Computed values

Formula; Method; Remark; Result
a single W adatom on one layer of pseudomorphic Re on Ru(0001); transition-state theory on RPBE with r2SCAN+rVV10's prefactor; "not checked against measurements; the added element's arrangement is assumed"; "rate per path of hopping in the easiest direction (25 °C) 6900 s⁻¹; rate per path of hopping in the easiest direction (100 °C) 360000 s⁻¹; rate per path of hopping in the easiest direction (250 °C) 3.2e+07 s⁻¹; rate per path of hopping in the easiest direction (400 °C) 3.9e+08 s⁻¹"
isolated Ru adatom on Ta(110) with 25% Ni in the top layer; transition-state theory on r2SCAN+rVV10 with PBEsol's prefactor; "not checked against measurements; the slab's magnetism may be an artefact; the added element's arrangement is assumed"; "rate per path of hopping in the easiest direction (25 °C) 5.5e-08 s⁻¹; rate per path of hopping in the easiest direction (100 °C) 0.00051 s⁻¹; rate per path of hopping in the easiest direction (250 °C) 17 s⁻¹; rate per path of hopping in the easiest direction (400 °C) 5500 s⁻¹"
isolated Au adatom on Cu(111); transition-state theory on r2SCAN+rVV10; "this method missed its lab check on barriers; only a scale, as the barrier is under 3 kT"; "rate per path of hopping in the easiest direction (25 °C) 1e+11 s⁻¹; rate per path of hopping in the easiest direction (100 °C) 1.6e+11 s⁻¹; rate per path of hopping in the easiest direction (250 °C) 2.9e+11 s⁻¹; rate per path of hopping in the easiest direction (400 °C) 3.9e+11 s⁻¹"
single Co adatom on bare α-quartz SiO2(0001), closed by siloxane bridges; transition-state theory on r2SCAN+rVV10; "this method missed its lab check on barriers; a lower route may have been missed"; "rate per path of hopping in the easiest direction (25 °C) 1.7e+10 s⁻¹; rate per path of hopping in the easiest direction (100 °C) 4.9e+10 s⁻¹"
isolated Cu adatom on Co(10-10); transition-state theory on r2SCAN+rVV10 with RPBE's prefactor; "this method missed its lab check on barriers; only a scale, as the barrier is under 3 kT"; "rate per path of hopping in the easiest direction (25 °C) 4e+11 s⁻¹; rate per path of hopping in the easiest direction (100 °C) 6.2e+11 s⁻¹; rate per path of hopping in the easiest direction (250 °C) 1e+12 s⁻¹; rate per path of hopping in the easiest direction (400 °C) 1.3e+12 s⁻¹"
one Mo adatom on pristine θ-TaN(0001) with Ta termination; transition-state theory on rev-vdW-DF2; the same calculation in r2SCAN+rVV10 missed its lab check on barriers; "rate per path of hopping in the easiest direction (25 °C) 4e+07 s⁻¹; rate per path of hopping in the easiest direction (100 °C) 3.6e+08 s⁻¹; rate per path of hopping in the easiest direction (250 °C) 4.5e+09 s⁻¹; rate per path of hopping in the easiest direction (400 °C) 1.8e+10 s⁻¹"
adsorbed Mo monomer on compressively strained W(110) (1.5%, biaxial); transition-state theory on r2SCAN+rVV10; not checked against measurements; "rate per path of hopping in the easiest direction (25 °C) 0.058 s⁻¹; rate per path of hopping in the easiest direction (100 °C) 31 s⁻¹; rate per path of hopping in the easiest direction (250 °C) 39000 s⁻¹; rate per path of hopping in the easiest direction (400 °C) 2e+06 s⁻¹"
isolated Mo adatom on Nb(110); transition-state theory on PBEsol with r2SCAN+rVV10's prefactor; the same calculation in r2SCAN+rVV10 missed its lab check on barriers; "rate per path of hopping in the easiest direction (25 °C) 65000 s⁻¹; rate per path of hopping in the easiest direction (100 °C) 2e+06 s⁻¹; rate per path of hopping in the easiest direction (250 °C) 1e+08 s⁻¹; rate per path of hopping in the easiest direction (400 °C) 9.2e+08 s⁻¹"
lone Rh adatom on an Ni-doped Rh(111) surface (1/4 of top-layer sites substituted); transition-state theory on PBEsol; "not checked against measurements; functionals disagree on its spin; the added element's arrangement is assumed"; "rate per path of hopping in the easiest direction (25 °C) 1.1e+08 s⁻¹; rate per path of hopping in the easiest direction (100 °C) 8.1e+08 s⁻¹; rate per path of hopping in the easiest direction (250 °C) 8.3e+09 s⁻¹; rate per path of hopping in the easiest direction (400 °C) 3e+10 s⁻¹"
lone Ir adatom on an Ni-doped Ir(111) surface (1/4 of top-layer sites substituted); transition-state theory on RPBE with PBEsol's prefactor; "not checked against measurements; the added element's arrangement is assumed"; "rate per path of hopping in the easiest direction (25 °C) 2.6 s⁻¹; rate per path of hopping in the easiest direction (100 °C) 690 s⁻¹; rate per path of hopping in the easiest direction (250 °C) 390000 s⁻¹; rate per path of hopping in the easiest direction (400 °C) 1.3e+07 s⁻¹"
isolated tungsten adatom on the clean (0001) face of alpha-phase Al2O3; transition-state theory on rev-vdW-DF2 with r2SCAN+rVV10's prefactor; "the same calculation in r2SCAN+rVV10 missed its lab check on barriers; assumes that the spin changes freely along the path"; "rate per path of hopping in the easiest direction (25 °C) 0.0024 s⁻¹; rate per path of hopping in the easiest direction (100 °C) 2.9 s⁻¹; rate per path of hopping in the easiest direction (250 °C) 9600 s⁻¹; rate per path of hopping in the easiest direction (400 °C) 850000 s⁻¹"
Fe adatom on bare TiN(100); transition-state theory on r2SCAN+rVV10; this method missed its lab check on barriers; "rate per path of hopping in the easiest direction (25 °C) 230 s⁻¹; rate per path of hopping in the easiest direction (100 °C) 24000 s⁻¹; rate per path of hopping in the easiest direction (250 °C) 4.5e+06 s⁻¹; rate per path of hopping in the easiest direction (400 °C) 8.4e+07 s⁻¹"
a single Mo adatom on Au(111); transition-state theory on PBEsol with r2SCAN+rVV10's prefactor; "the same calculation in r2SCAN+rVV10 missed its lab check on barriers; only a scale, as the barrier is under 3 kT"; "rate per path of hopping in the easiest direction (25 °C) 1.4e+11 s⁻¹; rate per path of hopping in the easiest direction (100 °C) 2.3e+11 s⁻¹; rate per path of hopping in the easiest direction (250 °C) 4.2e+11 s⁻¹; rate per path of hopping in the easiest direction (400 °C) 5.7e+11 s⁻¹"
a single Rh adatom on bare wurtzite ZnO(10-10); transition-state theory on r2SCAN+rVV10; this method missed its lab check on barriers; "rate per path of hopping in the easiest direction (25 °C) 1e+07 s⁻¹; rate per path of hopping in the easiest direction (100 °C) 1.2e+08 s⁻¹; rate per path of hopping in the easiest direction (250 °C) 1.8e+09 s⁻¹; rate per path of hopping in the easiest direction (400 °C) 8.4e+09 s⁻¹"
isolated Al adatom on Ag(111); transition-state theory on PBEsol with r2SCAN+rVV10's prefactor; "the same calculation in r2SCAN+rVV10 missed its lab check on barriers; only a scale, as the barrier is under 3 kT"; "rate per path of hopping in the easiest direction (25 °C) 1.5e+11 s⁻¹; rate per path of hopping in the easiest direction (100 °C) 2.7e+11 s⁻¹; rate per path of hopping in the easiest direction (250 °C) 5.1e+11 s⁻¹; rate per path of hopping in the easiest direction (400 °C) 7.3e+11 s⁻¹"
single Pt adatom on clean tetragonal W2N(001) (β-Mo2N structure); transition-state theory on r2SCAN+rVV10 with rev-vdW-DF2's prefactor; "this method missed its lab check on barriers; the slab's magnetism may be an artefact; the surface is metastable, as it has a lower form"; "rate per path of hopping in the easiest direction (25 °C) 5.3e-15 s⁻¹; rate per path of hopping in the easiest direction (100 °C) 1.2e-09 s⁻¹; rate per path of hopping in the easiest direction (250 °C) 0.0016 s⁻¹; rate per path of hopping in the easiest direction (400 °C) 3.8 s⁻¹"
single Cu adatom on monolayer MoS2 under 3% of biaxial tension; transition-state theory on PBEsol with r2SCAN+rVV10's prefactor; the same calculation in r2SCAN+rVV10 missed its lab check on barriers; "rate per path of hopping in the easiest direction (25 °C) 1.4e+06 s⁻¹; rate per path of hopping in the easiest direction (100 °C) 2.8e+07 s⁻¹; rate per path of hopping in the easiest direction (250 °C) 8.2e+08 s⁻¹; rate per path of hopping in the easiest direction (400 °C) 5.3e+09 s⁻¹"
a single Cu adatom on bare GaAs(110); transition-state theory on HSE06//r2SCAN+rVV10 with r2SCAN+rVV10's prefactor; "the same calculation in r2SCAN+rVV10 missed its lab check on barriers; the adatom is metastable, as it's lower once it enters or rearranges the surface"; "rate per path of hopping in the easiest direction (25 °C) 3.5e+10 s⁻¹; rate per path of hopping in the easiest direction (100 °C) 8.1e+10 s⁻¹"
Mn adatom on bare GaN(10-10); transition-state theory on PBEsol; "the same calculation in r2SCAN+rVV10 missed its lab check on barriers; a lower route may have been missed; the prefactor is assumed, and may be tenfold off"; "rate per path of hopping in the easiest direction (25 °C) 17000 s⁻¹; rate per path of hopping in the easiest direction (100 °C) 1.1e+06 s⁻¹; rate per path of hopping in the easiest direction (250 °C) 1.4e+08 s⁻¹; rate per path of hopping in the easiest direction (400 °C) 2.2e+09 s⁻¹"
single Co adatom on 3% biaxially tensile-strained Mo(110); transition-state theory on RPBE with r2SCAN+rVV10's prefactor; "not checked against measurements; functionals disagree on its spin"; "rate per path of hopping in the easiest direction (25 °C) 140000 s⁻¹; rate per path of hopping in the easiest direction (100 °C) 4.2e+06 s⁻¹; rate per path of hopping in the easiest direction (250 °C) 1.9e+08 s⁻¹; rate per path of hopping in the easiest direction (400 °C) 1.6e+09 s⁻¹"
one Mo atom adsorbed on clean p(2×2)-reconstructed Si(100) with asymmetric dimers; transition-state theory on HSE06//r2SCAN+rVV10 with r2SCAN+rVV10's prefactor; "the same calculation in r2SCAN+rVV10 missed its lab check on barriers; it lies within the top layers, so is no ordinary adatom; probably depends on the cell's size; assumes that the spin changes freely along the path"; "rate per path of hopping in the easiest direction (25 °C) 0.00024 s⁻¹; rate per path of hopping in the easiest direction (100 °C) 0.60 s⁻¹; rate per path of hopping in the easiest direction (250 °C) 4500 s⁻¹; rate per path of hopping in the easiest direction (400 °C) 630000 s⁻¹"
individual Al adatom on the (100) face of aluminum; transition-state theory on RPBE with r2SCAN+rVV10's prefactor; the same calculation in r2SCAN+rVV10 missed its lab check on barriers; "rate per path of hopping in the easiest direction (25 °C) 1900 s⁻¹; rate per path of hopping in the easiest direction (100 °C) 160000 s⁻¹; rate per path of hopping in the easiest direction (250 °C) 2.6e+07 s⁻¹; rate per path of hopping in the easiest direction (400 °C) 4.5e+08 s⁻¹"